Relaxed structures from a DFT study of these cases:
- bis(ethylcyclopentadienyl)ruthenium adsorbed on a full inhibitor layer of aniline (bound by aniline + OH* → C6H6N* + H2O; 4.6 per nm²) on hydroxylated monoclinic HfO2(-111), with 2.3 terminal OH and 2.3 bridging OH per nm²
- the reaction [C6H5N]H* + Ru(EtCp)2 → [C6H5N]Ru(EtCp)* + EtCpH (Ru(EtCp)2 = bis(ethylcyclopentadienyl)ruthenium) at a full inhibitor layer of aniline (bound by aniline + OH* → C6H6N* + H2O; 4.6 per nm²) on hydroxylated monoclinic HfO2(-111), with 2.3 terminal OH and 2.3 bridging OH per nm²
- bis(ethylcyclopentadienyl)ruthenium adsorbed on a full inhibitor layer of aniline (bound by aniline + OH* → C6H6N* + H2O; 4.6 per nm²), less one molecule per cell, on hydroxylated monoclinic HfO2(-111), with 2.3 terminal OH and 2.3 bridging OH per nm²
- the reaction [C6H6N]* + Ru(EtCp)2 → EtCp* + [C6H6N]Ru(EtCp) (Ru(EtCp)2 = bis(ethylcyclopentadienyl)ruthenium) at a full inhibitor layer of aniline (bound by aniline + OH* → C6H6N* + H2O; 4.6 per nm²), less one molecule per cell, on hydroxylated monoclinic HfO2(-111), with 2.3 terminal OH and 2.3 bridging OH per nm²
- the reaction O-H* + Ru(EtCp)2 → O-Ru(EtCp)* + EtCpH (Ru(EtCp)2 = bis(ethylcyclopentadienyl)ruthenium) at a full inhibitor layer of aniline (bound by aniline + OH* → C6H6N* + H2O; 4.6 per nm²), less one molecule per cell, on hydroxylated monoclinic HfO2(-111), with 2.3 terminal OH and 2.3 bridging OH per nm²

They can include metastable forms and reference structures, such as a clean host or a free molecule. Learned potentials proposed many of the starting structures, and made any amorphous part.

A slab (C50H60Hf36N6O72Ru), relaxed in r2SCAN+rVV10 with the first 45 atoms held:
225
Lattice="11.8704 0 0 -4.9449 11.0328 0 0 0 35" pbc="T T F"
H 5.751 0.775 6.004
H 0.148 4.439 6
H 6.411 8.122 6.001
O 6.536 0.742 6.556
O 0.933 4.409 6.553
O 7.196 8.091 6.554
H 7.313 2.317 6.789
H 1.708 5.995 6.787
H -3.897 9.674 6.787
O 7.827 3.063 7.194
O 2.221 6.74 7.193
O -3.384 10.418 7.194
O 10.59 0.437 7.717
O 4.985 4.115 7.717
O -0.62 7.793 7.717
O 4.18 0.523 7.891
O -1.425 4.201 7.891
O 4.84 7.878 7.891
O 1.743 1.992 8.309
Hf 9.5 2.307 8.263
O 8.008 5.67 8.308
Hf 3.895 5.984 8.263
O 2.403 9.348 8.307
Hf -1.71 9.662 8.263
Hf 6.26 0.164 8.485
O 8.253 0.694 8.528
Hf 3.756 2.563 8.468
Hf 0.655 3.841 8.484
O 2.648 4.372 8.528
Hf -1.849 6.241 8.467
Hf 6.92 7.519 8.484
O -2.957 8.05 8.527
Hf 4.416 9.918 8.467
Hf 0.508 0.409 8.787
Hf 6.774 4.087 8.787
Hf 1.168 7.764 8.787
O 5.817 2.115 9.188
O 0.213 5.793 9.187
O 6.478 9.47 9.187
O -0.555 2.245 9.378
O 5.71 5.923 9.378
O 0.105 9.6 9.378
O 8.502 3.201 9.729
O 2.897 6.879 9.728
O -2.708 10.556 9.728
O 3.704 2.785 10.435
O -1.901 6.463 10.434
O 4.364 10.14 10.435
O 6.619 0.151 10.785
O 1.014 3.828 10.786
O 7.279 7.506 10.785
O 0.203 0.302 10.942
O 6.468 3.979 10.942
O 0.864 7.657 10.942
Hf 5.492 1.978 11.293
Hf -0.112 5.655 11.292
Hf 6.152 9.333 11.292
Hf -0.263 2.285 11.548
Hf 6.002 5.962 11.547
Hf 0.397 9.64 11.548
O 4.221 0.411 11.588
O -1.384 4.089 11.587
O 4.881 7.767 11.588
O 9.638 1.678 11.713
Hf 8.512 3.493 11.748
O 4.032 5.356 11.713
Hf 2.906 7.171 11.748
O -1.572 9.034 11.713
Hf -2.699 10.85 11.748
Hf 8.358 0.119 12
Hf 2.754 3.796 12.001
Hf -2.851 7.474 11.999
O 1.774 1.799 12.342
O 8.041 5.476 12.341
O 2.435 9.153 12.342
O 7.236 1.95 12.5
O 1.631 5.628 12.5
O -3.975 9.306 12.499
O 4.534 2.955 12.861
O -1.071 6.634 12.859
O 5.194 10.312 12.859
O -0.225 2.632 13.577
O 6.042 6.31 13.575
O 0.437 9.987 13.578
O 8.812 3.536 13.907
O 3.205 7.215 13.907
O -2.399 10.892 13.906
O 2.422 3.671 14.115
O -3.184 7.349 14.112
O 3.081 11.027 14.114
Hf 1.486 1.683 14.492
Hf 7.752 5.361 14.488
Hf 2.146 9.038 14.492
Hf 7.63 1.971 14.816
Hf 4.502 3.209 14.82
Hf 2.025 5.648 14.818
Hf -1.103 6.887 14.817
Hf -3.581 9.327 14.811
Hf 5.162 10.566 14.818
O 0.239 0.126 14.92
O 5.662 1.395 14.864
O 6.506 3.804 14.917
O 0.056 5.073 14.862
O 0.901 7.48 14.921
O 6.32 8.752 14.861
Hf -1.251 3.496 15.037
Hf 5.013 7.175 15.033
Hf -0.592 10.851 15.036
O 9.71 1.553 15.333
O 4.107 5.231 15.331
O -1.498 8.908 15.329
O 3.267 1.652 15.542
O -2.338 5.332 15.54
O 3.927 9.01 15.543
N 0.412 2.713 16.275
N 6.675 6.397 16.272
N 1.066 10.069 16.282
H 1.009 3.532 16.441
H 7.275 7.215 16.434
H 1.665 10.886 16.446
N 7.611 1.796 16.943
N 2.009 5.466 16.943
N -3.591 9.15 16.936
H 5.369 3.236 17.03
H -0.261 6.865 17.039
H 5.998 10.541 17.059
H 8.504 1.466 17.296
H 2.907 5.142 17.287
H -2.692 8.823 17.275
H 2.173 1.233 17.645
C 0.229 2.124 17.571
H 8.46 4.948 17.628
C 6.501 5.804 17.565
H 2.852 8.615 17.639
C 0.892 9.471 17.574
C 5.458 2.505 17.83
H 10.133 2.97 17.847
H 4.519 6.61 17.847
C -0.144 6.152 17.852
C 6.127 9.821 17.863
H -1.089 10.277 17.86
C 6.676 1.822 17.962
C 1.086 5.491 17.974
C 7.363 9.166 17.971
C 1.252 1.408 18.188
C 7.538 5.103 18.176
C 1.929 8.769 18.186
C -0.947 2.362 18.286
C 5.322 6.017 18.282
C -0.286 9.682 18.293
H 3.553 2.983 18.66
H -2.045 6.607 18.704
H 4.226 10.247 18.734
C 4.482 2.449 18.81
C -1.104 6.092 18.848
C 5.172 9.737 18.862
C 6.899 1.163 19.186
C 1.338 4.853 19.204
C 7.63 8.52 19.194
H 7.849 0.663 19.345
H -3.274 8.048 19.332
H 2.297 4.369 19.353
C 1.111 0.962 19.497
C 7.411 4.648 19.481
C 1.799 8.311 19.491
C 10.781 1.915 19.592
C 5.189 5.553 19.583
C -0.419 9.216 19.594
H 8.235 4.115 19.943
H 2.621 7.77 19.948
H 1.922 0.41 19.959
C 4.698 1.745 19.988
C -0.859 5.409 20.031
C 5.429 9.032 20.031
H 9.876 2.147 20.144
H 4.273 5.744 20.13
H -1.337 9.407 20.139
C 5.93 1.126 20.174
C -0.056 1.216 20.205
C 0.388 4.817 20.211
C 6.238 4.873 20.19
C 0.627 8.533 20.202
C 6.685 8.458 20.202
H 3.933 1.705 20.754
H -1.611 5.356 20.808
H 4.675 8.956 20.803
H 6.132 0.584 21.091
H 0.61 4.294 21.135
H 6.922 7.93 21.119
H -0.164 0.873 21.227
H 6.133 4.514 21.206
H 0.522 8.161 21.214
H 9.382 0.135 21.452
H 7.367 2.624 21.821
C 8.28 2.801 22.37
H 8.004 0.055 22.531
C 9.065 0.321 22.486
H 8.316 5.028 22.627
C 9.202 1.782 22.779
C 8.786 4.07 22.792
H 5.515 3.751 23.202
H 4.715 9.404 23.224
H 3.833 3.209 23.317
H 5.993 10.609 23.297
C 10.286 2.439 23.449
C 4.919 10.457 23.422
C 10.029 3.845 23.46
H -0.723 1.955 23.882
C 4.73 3.443 23.894
H -1.208 4.603 23.895
H 5.303 1.37 24.05
Ru 8.429 2.813 24.533
H 4.498 4.293 24.538
H 4.668 10.669 24.464
C 5.189 2.239 24.706
H 4.411 1.972 25.432
C 6.479 2.453 25.437
H 7.272 0.37 25.626
C 7.39 1.423 25.838
H 6.556 4.666 25.795
C 7.004 3.694 25.928
C 8.466 2.022 26.563
C 8.226 3.428 26.618
H 9.308 1.504 26.997
H 8.855 4.162 27.099

A slab (C50H60Hf36N6O72Ru), relaxed in r2SCAN+rVV10 with the first 45 atoms held:
225
Lattice="11.8704 0 0 -4.9449 11.0328 0 0 0 35" pbc="T T F"
H 5.751 0.775 6.004
H 0.148 4.439 6
H 6.411 8.122 6.001
O 6.536 0.742 6.556
O 0.933 4.409 6.553
O 7.196 8.091 6.554
H 7.313 2.317 6.789
H 1.708 5.995 6.787
H -3.897 9.674 6.787
O 7.827 3.063 7.194
O 2.221 6.74 7.193
O -3.384 10.418 7.194
O 10.59 0.437 7.717
O 4.985 4.115 7.717
O -0.62 7.793 7.717
O 4.18 0.523 7.891
O -1.425 4.201 7.891
O 4.84 7.878 7.891
O 1.743 1.992 8.309
Hf 9.5 2.307 8.263
O 8.008 5.67 8.308
Hf 3.895 5.984 8.263
O 2.403 9.348 8.307
Hf -1.71 9.662 8.263
Hf 6.26 0.164 8.485
O 8.253 0.694 8.528
Hf 3.756 2.563 8.468
Hf 0.655 3.841 8.484
O 2.648 4.372 8.528
Hf -1.849 6.241 8.467
Hf 6.92 7.519 8.484
O -2.957 8.05 8.527
Hf 4.416 9.918 8.467
Hf 0.508 0.409 8.787
Hf 6.774 4.087 8.787
Hf 1.168 7.764 8.787
O 5.817 2.115 9.188
O 0.213 5.793 9.187
O 6.478 9.47 9.187
O -0.555 2.245 9.378
O 5.71 5.923 9.378
O 0.105 9.6 9.378
O 8.502 3.201 9.729
O 2.897 6.879 9.728
O -2.708 10.556 9.728
O 3.705 2.784 10.435
O -1.901 6.462 10.434
O 4.364 10.141 10.436
O 6.62 0.15 10.786
O 1.013 3.828 10.784
O 7.278 7.506 10.785
O 0.203 0.302 10.942
O 6.469 3.978 10.942
O 0.864 7.658 10.941
Hf 5.495 1.976 11.292
Hf -0.113 5.654 11.29
Hf 6.151 9.334 11.294
Hf -0.264 2.284 11.548
Hf 6.002 5.962 11.548
Hf 0.397 9.64 11.549
O 4.222 0.411 11.587
O -1.385 4.089 11.589
O 4.881 7.766 11.589
O 9.638 1.678 11.714
Hf 8.511 3.492 11.749
O 4.032 5.356 11.712
Hf 2.906 7.173 11.747
O -1.572 9.034 11.713
Hf -2.698 10.849 11.747
Hf 8.359 0.118 12.005
Hf 2.754 3.796 11.998
Hf -2.853 7.474 11.998
O 1.774 1.799 12.34
O 8.041 5.474 12.342
O 2.434 9.154 12.344
O 7.236 1.949 12.503
O 1.629 5.629 12.498
O -3.974 9.307 12.497
O 4.536 2.957 12.858
O -1.07 6.637 12.856
O 5.192 10.31 12.863
O -0.224 2.634 13.577
O 6.042 6.305 13.577
O 0.437 9.988 13.579
O 8.809 3.535 13.912
O 3.203 7.214 13.906
O -2.395 10.894 13.906
O 2.421 3.672 14.108
O -3.185 7.348 14.109
O 3.082 11.025 14.12
Hf 1.487 1.685 14.488
Hf 7.752 5.36 14.492
Hf 2.146 9.036 14.495
Hf 7.63 1.969 14.827
Hf 4.504 3.212 14.813
Hf 2.02 5.648 14.808
Hf -1.104 6.892 14.811
Hf -3.58 9.326 14.809
Hf 5.162 10.561 14.825
O 0.241 0.126 14.909
O 5.663 1.394 14.869
O 6.507 3.801 14.93
O 0.052 5.075 14.861
O 0.897 7.479 14.928
O 6.321 8.748 14.856
Hf -1.252 3.495 15.036
Hf 5.013 7.172 15.035
Hf -0.591 10.851 15.038
O 9.715 1.553 15.337
O 4.109 5.23 15.322
O -1.501 8.908 15.326
O 3.27 1.658 15.539
O -2.336 5.337 15.543
O 3.926 9.003 15.544
N 0.409 2.72 16.277
N 6.671 6.389 16.279
N 1.068 10.06 16.283
H 1.007 3.54 16.432
H 7.267 7.208 16.446
H 1.671 10.873 16.455
N 2.021 5.455 16.927
N -3.603 9.147 16.931
N 7.624 1.778 16.953
H 6.054 10.626 17.005
H 5.294 3.083 17.073
H -0.365 6.694 17.14
H 2.937 5.145 17.233
H 8.534 1.472 17.283
H -2.718 8.803 17.292
H 2.213 1.257 17.589
C 0.258 2.124 17.573
H 8.483 4.955 17.618
C 6.509 5.779 17.567
C 0.874 9.463 17.573
H 2.824 8.586 17.677
C 6.117 9.882 17.797
H -1.108 10.281 17.82
C 5.466 2.4 17.9
H 10.159 2.94 17.906
H 4.523 6.563 17.87
C 7.323 9.182 17.941
C 6.72 1.784 18.001
C 1.149 5.437 18
C -0.121 6.028 17.963
C 1.303 1.412 18.156
C 7.56 5.089 18.169
C 1.893 8.752 18.206
C -0.903 2.339 18.319
C 5.333 5.97 18.294
C -0.316 9.683 18.27
H 4.205 10.374 18.601
H 3.567 2.794 18.787
C 5.128 9.833 18.764
C 4.529 2.318 18.917
C -1 5.925 19.031
H -1.972 6.398 18.964
C 7.017 1.165 19.231
C 1.516 4.803 19.202
C 7.523 8.514 19.164
H 2.507 4.372 19.275
H -3.411 7.989 19.326
H 7.997 0.721 19.368
C 1.199 0.943 19.459
C 7.444 4.622 19.472
C 1.734 8.3 19.51
C 10.862 1.863 19.619
C 5.217 5.5 19.595
C -0.479 9.222 19.568
H 2.034 0.401 19.889
H 8.281 4.098 19.922
C 5.324 9.125 19.943
H 2.543 7.755 19.984
C 4.822 1.654 20.101
C 6.548 8.493 20.147
H -1.407 9.425 20.091
C 0.045 1.165 20.198
H 9.959 2.058 20.188
C 6.275 4.826 20.192
C -0.634 5.25 20.189
H 4.305 5.686 20.151
C 0.552 8.535 20.2
C 6.091 1.104 20.258
C 0.646 4.709 20.27
H 4.55 9.095 20.7
H 4.085 1.593 20.893
H -1.32 5.166 21.022
H 6.738 7.954 21.067
H 6.357 0.602 21.181
H -0.042 0.788 21.21
H 0.962 4.184 21.164
H 6.183 4.46 21.207
H 0.427 8.174 21.215
H -1.896 7.453 21.401
H -3.172 10.35 21.73
H 8.566 5.301 22.22
C -2.668 7.449 22.158
H -1.607 10.009 22.442
C 8.465 6.308 22.594
C -2.682 10.003 22.649
C -3.123 8.594 22.889
H -0.113 3.007 23.006
H 0.485 5.404 23.031
H -1.595 3.951 23.216
H 2.326 0.933 23.56
C 7.552 6.735 23.605
C -0.644 3.683 23.679
C 7.723 8.142 23.784
C -3.002 10.969 23.781
H 0.865 0.024 23.934
C 0.184 4.929 23.969
H 6.855 6.107 24.139
H 0.554 7.831 24.212
Ru -2.278 7.125 24.273
H 1.113 4.633 24.473
H 7.179 8.758 24.483
H -0.864 3.13 24.595
H -2.558 10.628 24.718
C -0.509 5.955 24.81
C -0.187 7.351 24.836
C -1.534 5.743 25.787
C -1.002 7.99 25.817
H -2.006 4.799 26.013
H -0.989 9.04 26.07
C -1.84 6.994 26.404
H -2.576 7.158 27.177

A slab (C50H60Hf36N6O72Ru), relaxed in r2SCAN+rVV10 with the first 45 atoms held:
225
Lattice="11.8704 0 0 -4.9449 11.0328 0 0 0 35" pbc="T T F"
H 5.751 0.775 6.004
H 0.148 4.439 6
H 6.411 8.122 6.001
O 6.536 0.742 6.556
O 0.933 4.409 6.553
O 7.196 8.091 6.554
H 7.313 2.317 6.789
H 1.708 5.995 6.787
H -3.897 9.674 6.787
O 7.827 3.063 7.194
O 2.221 6.74 7.193
O -3.384 10.418 7.194
O 10.59 0.437 7.717
O 4.985 4.115 7.717
O -0.62 7.793 7.717
O 4.18 0.523 7.891
O -1.425 4.201 7.891
O 4.84 7.878 7.891
O 1.743 1.992 8.309
Hf 9.5 2.307 8.263
O 8.008 5.67 8.308
Hf 3.895 5.984 8.263
O 2.403 9.348 8.307
Hf -1.71 9.662 8.263
Hf 6.26 0.164 8.485
O 8.253 0.694 8.528
Hf 3.756 2.563 8.468
Hf 0.655 3.841 8.484
O 2.648 4.372 8.528
Hf -1.849 6.241 8.467
Hf 6.92 7.519 8.484
O -2.957 8.05 8.527
Hf 4.416 9.918 8.467
Hf 0.508 0.409 8.787
Hf 6.774 4.087 8.787
Hf 1.168 7.764 8.787
O 5.817 2.115 9.188
O 0.213 5.793 9.187
O 6.478 9.47 9.187
O -0.555 2.245 9.378
O 5.71 5.923 9.378
O 0.105 9.6 9.378
O 8.502 3.201 9.729
O 2.897 6.879 9.728
O -2.708 10.556 9.728
O 3.704 2.787 10.435
O -1.9 6.464 10.434
O 4.364 10.142 10.434
O 6.619 0.151 10.785
O 1.015 3.829 10.786
O 7.28 7.507 10.785
O 0.203 0.302 10.942
O 6.469 3.979 10.943
O 0.863 7.657 10.942
Hf 5.493 1.978 11.294
Hf -0.112 5.655 11.293
Hf 6.153 9.333 11.293
Hf -0.263 2.286 11.548
Hf 6.002 5.963 11.547
Hf 0.397 9.641 11.548
O 4.22 0.411 11.585
O -1.385 4.089 11.585
O 4.88 7.767 11.585
O 9.638 1.679 11.714
Hf 8.512 3.494 11.747
O 4.033 5.356 11.714
Hf 2.906 7.171 11.748
O -1.572 9.034 11.714
Hf -2.699 10.85 11.747
Hf 8.359 0.118 12
Hf 2.754 3.796 12.002
Hf -2.851 7.474 12
O 1.775 1.799 12.342
O 8.041 5.477 12.341
O 2.435 9.154 12.342
O 7.236 1.951 12.501
O 1.631 5.628 12.501
O -3.975 9.306 12.5
O 4.532 2.953 12.861
O -1.072 6.632 12.86
O 5.193 10.31 12.86
O -0.225 2.634 13.577
O 6.042 6.314 13.575
O 0.437 9.99 13.577
O 8.814 3.538 13.905
O 3.206 7.216 13.906
O -2.398 10.893 13.905
O 2.422 3.671 14.116
O -3.183 7.35 14.114
O 3.081 11.027 14.115
Hf 1.486 1.684 14.491
Hf 7.752 5.362 14.488
Hf 2.146 9.039 14.49
Hf 7.632 1.973 14.81
Hf 4.501 3.208 14.822
Hf 2.026 5.65 14.814
Hf -1.104 6.887 14.82
Hf -3.58 9.329 14.809
Hf 5.161 10.565 14.82
O 0.239 0.127 14.914
O 5.662 1.396 14.861
O 6.505 3.806 14.907
O 0.056 5.074 14.861
O 0.9 7.482 14.914
O 6.321 8.754 14.86
Hf -1.251 3.497 15.037
Hf 5.013 7.176 15.033
Hf -0.592 10.852 15.035
O 9.71 1.554 15.332
O 4.107 5.232 15.331
O -1.498 8.909 15.33
O 3.266 1.65 15.543
O -2.339 5.33 15.542
O 3.926 9.009 15.543
N 0.413 2.717 16.276
N 6.674 6.402 16.273
N 1.069 10.074 16.28
H 1.012 3.535 16.439
H 7.276 7.219 16.432
H 1.669 10.892 16.441
N 7.607 1.813 16.94
N 2.006 5.479 16.941
N -3.595 9.163 16.937
H 5.394 3.29 17.001
H -0.235 6.916 17.018
H 6.015 10.583 17.04
H 8.494 1.478 17.303
H 2.899 5.15 17.294
H -2.7 8.832 17.283
C 0.221 2.135 17.573
C 6.493 5.82 17.57
C 0.889 9.486 17.576
H 2.162 1.238 17.666
H 8.449 4.959 17.65
H 2.844 8.619 17.654
C 5.453 2.549 17.796
H 10.127 2.99 17.832
C -0.145 6.193 17.826
H 4.511 6.631 17.838
C 6.122 9.856 17.842
H -1.089 10.304 17.847
C 6.661 1.852 17.947
C 1.074 5.514 17.963
C 7.349 9.188 17.964
C 1.238 1.419 18.202
C 7.525 5.121 18.192
C 1.92 8.784 18.197
C -0.959 2.38 18.278
C 5.31 6.039 18.28
C -0.292 9.707 18.288
H 3.539 3.048 18.592
H -2.05 6.675 18.653
H 4.216 10.305 18.69
C 4.46 2.504 18.759
C -1.119 6.145 18.808
C 5.155 9.783 18.83
C 6.859 1.194 19.176
C 1.301 4.872 19.196
C 7.597 8.543 19.191
H -3.313 8.061 19.341
H 7.8 0.683 19.351
H 2.251 4.373 19.357
C 1.083 0.978 19.511
C 7.388 4.674 19.5
C 1.78 8.332 19.504
C 10.755 1.938 19.584
C 5.169 5.582 19.583
C -0.435 9.248 19.589
C 4.649 1.798 19.939
H 1.887 0.424 19.982
H 8.209 4.142 19.965
C -0.899 5.457 19.994
H 2.596 7.789 19.967
C 5.392 9.077 20.002
C 5.873 1.171 20.148
H 9.846 2.173 20.127
H 4.248 5.778 20.121
H -1.354 9.448 20.129
C -0.089 1.238 20.209
C 0.338 4.849 20.189
C 6.212 4.904 20.202
C 6.64 8.492 20.188
C 0.606 8.563 20.207
H 3.871 1.767 20.693
H -1.662 5.415 20.761
H 4.628 9.009 20.766
H 6.055 0.631 21.071
H 0.54 4.322 21.116
H 6.862 7.964 21.109
H -0.208 0.897 21.23
H 6.099 4.551 21.221
H 0.493 8.199 21.22
H 9.286 0.148 21.438
H 7.414 2.731 21.741
C 8.312 2.859 22.327
H 7.873 0.133 22.475
C 8.948 0.341 22.464
H 8.472 5.081 22.571
C 9.156 1.79 22.772
C 8.879 4.098 22.756
H 5.403 2.471 22.89
H 3.746 3.013 23.191
H 4.476 9.387 23.193
H 5.808 10.528 23.329
C 4.723 10.427 23.414
C 10.254 2.385 23.475
C 10.083 3.804 23.468
C 4.646 2.615 23.663
H -0.802 1.853 23.942
H -1.124 4.526 23.92
H 4.397 1.635 24.075
H 5.311 4.557 24.321
H 4.444 10.635 24.449
Ru 8.39 2.889 24.498
C 5.153 3.561 24.744
H 6.405 0.886 25.255
C 6.42 3.125 25.411
H 4.378 3.678 25.512
C 6.884 1.783 25.617
C 7.353 3.996 26.062
H 7.282 5.073 26.093
C 8.09 1.834 26.383
H 8.675 0.985 26.702
C 8.38 3.204 26.659
H 9.224 3.574 27.22

A slab (C36H42Hf36N6O72), relaxed in r2SCAN+rVV10 with the first 45 atoms held:
192
Lattice="11.8704 0 0 -4.9449 11.0328 0 0 0 30" pbc="T T F"
H 5.751 0.775 6.004
H 0.148 4.439 6
H 6.411 8.122 6.001
O 6.536 0.742 6.556
O 0.933 4.409 6.553
O 7.196 8.091 6.554
H 7.313 2.317 6.789
H 1.708 5.995 6.787
H -3.897 9.674 6.787
O 7.827 3.063 7.194
O 2.221 6.74 7.193
O -3.384 10.418 7.194
O 10.59 0.437 7.717
O 4.985 4.115 7.717
O -0.62 7.793 7.717
O 4.18 0.523 7.891
O -1.425 4.201 7.891
O 4.84 7.878 7.891
O 1.743 1.992 8.309
Hf 9.5 2.307 8.263
O 8.008 5.67 8.308
Hf 3.895 5.984 8.263
O 2.403 9.348 8.307
Hf -1.71 9.662 8.263
Hf 6.26 0.164 8.485
O 8.253 0.694 8.528
Hf 3.756 2.563 8.468
Hf 0.655 3.841 8.484
O 2.648 4.372 8.528
Hf -1.849 6.241 8.467
Hf 6.92 7.519 8.484
O -2.957 8.05 8.527
Hf 4.416 9.918 8.467
Hf 0.508 0.409 8.787
Hf 6.774 4.087 8.787
Hf 1.168 7.764 8.787
O 5.817 2.115 9.188
O 0.213 5.793 9.187
O 6.478 9.47 9.187
O -0.555 2.245 9.378
O 5.71 5.923 9.378
O 0.105 9.6 9.378
O 8.502 3.201 9.729
O 2.897 6.879 9.728
O -2.708 10.556 9.728
O 3.704 2.785 10.435
O -1.901 6.462 10.434
O 4.364 10.14 10.434
O 6.619 0.15 10.785
O 1.014 3.828 10.785
O 7.279 7.506 10.785
O 0.203 0.302 10.942
O 6.468 3.979 10.942
O 0.863 7.657 10.942
Hf 5.492 1.977 11.292
Hf -0.113 5.655 11.292
Hf 6.152 9.332 11.292
Hf -0.264 2.285 11.548
Hf 6.002 5.962 11.548
Hf 0.397 9.64 11.548
O 4.221 0.411 11.589
O -1.384 4.089 11.589
O 4.881 7.766 11.589
O 9.637 1.678 11.713
Hf 8.511 3.494 11.748
O 4.032 5.356 11.713
Hf 2.906 7.171 11.748
O -1.573 9.034 11.713
Hf -2.699 10.849 11.748
Hf 8.358 0.118 12
Hf 2.753 3.796 12
Hf -2.852 7.474 12
O 1.774 1.798 12.343
O 8.04 5.476 12.343
O 2.434 9.153 12.343
O 7.235 1.951 12.499
O 1.63 5.628 12.499
O -3.975 9.306 12.499
O 4.534 2.957 12.859
O -1.071 6.634 12.858
O 5.194 10.312 12.858
O -0.225 2.63 13.578
O 6.041 6.308 13.578
O 0.436 9.986 13.578
O 8.81 3.537 13.908
O 3.205 7.214 13.908
O -2.4 10.892 13.908
O 2.42 3.671 14.113
O -3.185 7.349 14.113
O 3.081 11.026 14.113
Hf 1.486 1.683 14.492
Hf 7.751 5.36 14.492
Hf 2.146 9.038 14.492
Hf 7.628 1.97 14.816
Hf 4.501 3.21 14.817
Hf 2.023 5.648 14.816
Hf -1.104 6.888 14.816
Hf -3.582 9.325 14.816
Hf 5.161 10.565 14.816
O 0.239 0.125 14.923
O 5.659 1.395 14.861
O 6.505 3.802 14.923
O 0.054 5.073 14.861
O 0.9 7.48 14.923
O 6.32 8.75 14.861
Hf -1.252 3.495 15.036
Hf 5.013 7.173 15.036
Hf -0.592 10.85 15.036
O 9.711 1.552 15.33
O 4.106 5.23 15.33
O -1.499 8.908 15.33
O 3.267 1.654 15.542
O -2.338 5.332 15.542
O 3.928 9.009 15.542
N 0.408 2.715 16.279
N 6.673 6.393 16.279
N 1.068 10.07 16.279
H 1.006 3.535 16.441
H 7.271 7.212 16.441
H 1.666 10.89 16.441
N 7.616 1.785 16.939
N 2.011 5.462 16.939
N -3.594 9.14 16.939
H 5.33 3.168 17.05
H -0.276 6.842 17.051
H 5.99 10.521 17.05
H 8.516 1.462 17.279
H 2.911 5.14 17.279
H -2.694 8.817 17.279
H 2.196 1.259 17.632
C 0.238 2.121 17.574
H 8.462 4.937 17.631
C 6.504 5.798 17.574
H 2.857 8.615 17.632
C 0.899 9.476 17.574
C 5.466 2.463 17.867
H 10.131 2.933 17.865
C -0.139 6.139 17.868
H 4.526 6.61 17.865
C 6.127 9.817 17.868
H -1.08 10.287 17.865
C 6.701 1.81 17.977
C 1.097 5.486 17.978
C 7.362 9.164 17.977
C 1.275 1.416 18.182
C 7.542 5.094 18.181
C 1.936 8.772 18.182
C -0.937 2.337 18.297
C 5.329 6.014 18.297
C -0.277 9.691 18.297
H 3.574 2.914 18.741
H -2.03 6.589 18.745
H 4.235 10.268 18.744
C 4.519 2.404 18.875
C -1.085 6.079 18.878
C 5.181 9.758 18.877
C 6.97 1.175 19.205
C 1.368 4.854 19.207
C 7.632 8.531 19.206
H 7.933 0.697 19.343
H 2.331 4.376 19.343
H -3.275 8.053 19.342
C 1.148 0.959 19.488
C 7.415 4.637 19.488
C 1.81 8.315 19.488
C 10.805 1.874 19.598
C 5.2 5.551 19.599
C -0.405 9.228 19.598
H 1.971 0.419 19.942
H 8.238 4.097 19.942
H 2.633 7.775 19.942
C 4.784 1.729 20.059
H 9.891 2.071 20.148
C -0.818 5.406 20.062
H 4.286 5.747 20.148
C 5.447 9.084 20.061
H -1.319 9.424 20.148
C 6.035 1.141 20.224
C -0.02 1.187 20.203
C 0.434 4.819 20.227
C 6.247 4.864 20.203
C 0.641 8.541 20.203
C 6.698 8.496 20.225
H 4.042 1.69 20.847
H 4.705 9.045 20.85
H -1.559 5.368 20.851
H 6.278 0.629 21.148
H 6.942 7.984 21.149
H -0.121 0.821 21.217
H 0.678 4.308 21.151
H 6.146 4.498 21.217
H 0.54 8.176 21.217
